Crystal, Space group, System, Method, Remark, Result
wurtz-stannite Cu2CdSiS4, -, "Na atom occupying a Cd lattice site (NaCd), on 1 of 4 sublattice sites", HSE06, doubtful, net spin moment of the cell 0.000 μB; largest spin moment on one atom 0.000 μB
NaScBi2O6, "R3, rhombohedral", "Te atom occupying a Bi lattice site (TeBi) (site 1 of 2), x_Te = 25%", r²SCAN, doubtful, net spin moment of the cell 1 μB; largest spin moment on one atom 0.151 μB
GaAl2N3, P31m, "neutral Al vacancy (site 2 of 2), 36-atom cell", r²SCAN, doubtful: two programs disagree under PBEsol, net spin moment of the cell 3 μB
Cd3Zn3S4Te2, "P3m1, trigonal", "Sb atom occupying a Te lattice site (SbTe) (site 2 of 2), on 1 of 8 sublattice sites", GGA-PBEsol, "doubtful: the moment doesn't fit the electron count, so bands are partly filled on this k-mesh", net spin moment of the cell 0.556 μB; largest spin moment on one atom 0.124 μB
TiPtSTe3, P3m1, "neutral Pt-on-Ti antisite, 24-atom cell", r2SCAN+D3(BJ), doubtful, net spin moment of the cell 0.544 μB
Zn-kapellasite (H6Cu3ZnO6Cl2), -, "neutral Zn-on-Cu antisite (ZnCu), 36-site supercell", PBEsol+U, -, net spin moment of the cell 5 μB; largest spin moment on one atom 0.704 μB
MgZnSSe, "Pm, monoclinic", "Ga atom occupying a Zn lattice site (GaZn) (next to 1 S and 3 Se), x_Ga = 12.5%", HLE17, -, net spin moment of the cell 0.991 μB; largest spin moment on one atom 0.312 μB
calcium hexafluorozirconate, "Cmme, orthorhombic", "neutral Ca-on-Zr antisite (CaZr), 32-site supercell", HSE06, -, net spin moment of the cell 2 μB
RaSrBr4, "R-3m, rhombohedral", "neutral Ra monovacancy (VRa), 24-site supercell", r²SCAN, "doubtful: the moment doesn't fit the electron count, so bands are partly filled on this k-mesh", net spin moment of the cell 1.74 μB; largest spin moment on one atom 0.179 μB
pyrite platinum pernitride, -, "vanadium atom occupying a Pt lattice site, on 1 of 8 sublattice sites", r²SCAN, "doubtful: the moment doesn't fit the electron count, so bands are partly filled on this k-mesh", net spin moment of the cell 1.281 μB; largest spin moment on one atom 1.559 μB
TlCoB2O6, "R-3, rhombohedral", "neutral B monovacancy (VB), 30-site supercell", r2SCAN+rVV10, -, net spin moment of the cell 3 μB; largest spin moment on one atom 0.508 μB
Sc2VAlO6, "R3, rhombohedral", "Sn atom occupying a vanadium lattice site (Sn_{V}), on 1 of 4 sublattice sites", r2SCAN+rVV10, -, net spin moment of the cell 7 μB; largest spin moment on one atom 1.787 μB
monoclinic Ba2BiTaO6, -, "Nb atom occupying a Bi lattice site (NbBi), on 1 of 4 sublattice sites", AM05, -, net spin moment of the cell 2 μB; largest spin moment on one atom 1.288 μB
AlBN2, P-4m2, "neutral B vacancy, 32-atom cell", LDA, "doubtful: the cell, or its vacuum, may be too small for this result", net spin moment of the cell 0.500 μB; largest spin moment on one atom 0.133 μB
MgLaNO, "Pmc2_1, orthorhombic", "Au atom occupying a Mg lattice site (AuMg), on 1 of 8 sublattice sites", PBEsol+D3, doubtful, net spin moment of the cell 0.000 μB; largest spin moment on one atom 0.000 μB
SrAl2Te4, "Cccm, orthorhombic", "neutral Al-on-Te antisite (AlTe) (site 2 of 2), 28-site supercell", GGA-PBEsol, doubtful, net spin moment of the cell 0.333 μB; largest spin moment on one atom 0.072 μB
HfCrRuAl, "F-43m, cubic", "Mo atom occupying a Cr lattice site (MoCr), on 1 of 8 sublattice sites", r²SCAN, "doubtful: the moment doesn't fit the electron count, so bands are partly filled on this k-mesh", net spin moment of the cell 23.78 μB; largest spin moment on one atom 3.265 μB
MgV2O4, "I4_1/amd, tetragonal", "Co atom occupying a vanadium lattice site (Co_{V}), on 1 of 8 sublattice sites", HISS, -, net spin moment of the cell 0.000 μB; largest spin moment on one atom 2.692 μB
In2Ga2Al3P7, "R3m, rhombohedral", "neutral Ga monovacancy (VGa) (site 2 of 2), 42-site supercell", LDA, "doubtful: the moment doesn't fit the electron count, so bands are partly filled on this k-mesh", net spin moment of the cell 2.109 μB; largest spin moment on one atom 0.508 μB
CsCuCdSe2, "Cmme, orthorhombic", "I atom occupying a Se lattice site (ISe), on 1 of 12 sublattice sites", PBEsol+D3, "doubtful: the moment doesn't fit the electron count, so bands are partly filled on this k-mesh", net spin moment of the cell 0.666 μB; largest spin moment on one atom 0.119 μB
Cs2PdSeTe, Cm, "Br substituting for Te, 1 in 7", r2SCAN+D3(BJ), -, net spin moment of the cell 1 μB; largest spin moment on one atom 0.427 μB
titanium dioxide(B), -, "vanadium atom occupying a Ti lattice site (5-fold site), on 1 of 12 sublattice sites", GGA-PBEsol, -, net spin moment of the cell 1 μB; largest spin moment on one atom 0.646 μB
AgZn2InTe4, "I-42m, tetragonal", "Pb atom occupying an In lattice site (PbIn), on 1 of 4 sublattice sites", LDA, doubtful, net spin moment of the cell 0.497 μB; largest spin moment on one atom 0.097 μB
CuInSiO4, "Imma, orthorhombic", "Al atom occupying a Si lattice site (AlSi), on 1 of 6 sublattice sites", optB86b-vdW, -, net spin moment of the cell 0.932 μB; largest spin moment on one atom 0.202 μB
SrCo2Zn3, P6/mmm, "neutral Co vacancy, 36-atom cell", vdW-DF2, -, net spin moment of the cell 1.002 μB; largest spin moment on one atom 0.804 μB
rhombohedral BiAlO3, -, "vanadium atom occupying an Al lattice site, x_V = 12.5%", N12, -, net spin moment of the cell 2 μB; largest spin moment on one atom 1.749 μB
Cs4CdNi3F12, "R-3m, rhombohedral", "Fe atom occupying a Ni lattice site (FeNi) (site 1 of 2), on 1 of 6 sublattice sites", r2SCAN+rVV10, -, net spin moment of the cell 14 μB; largest spin moment on one atom 3.607 μB
ScNbPt2Sn2, "Pmn2_1, orthorhombic", "neutral Sc interstitial (Sc_{i}), 24-site supercell", r²SCAN, -, net spin moment of the cell 3 μB; largest spin moment on one atom 1.441 μB
MgCu2SiSSe3, "Cm, monoclinic", "Cl atom occupying a S lattice site (ClS), on 1 of 4 sublattice sites", optB88-vdW, -, net spin moment of the cell 1 μB; largest spin moment on one atom 0.413 μB
Bi2Se3O10, "C2/c, monoclinic", "Te atom occupying a Bi lattice site (TeBi), on 1 of 4 sublattice sites", optB86b-vdW, -, net spin moment of the cell 1 μB; largest spin moment on one atom 0.405 μB
Zn3Se2Te, "P3m1, trigonal", "neutral Cu in an interstitial position (Cu_{i}), 24-site supercell", LDA, doubtful, net spin moment of the cell 0.000 μB; largest spin moment on one atom 0.000 μB
triclinic La2W2O9, -, "Ba atom occupying a La lattice site (BaLa) (site 2 of 2), on 1 of 4 sublattice sites", GGA-PBEsol, -, net spin moment of the cell 1 μB; largest spin moment on one atom 0.389 μB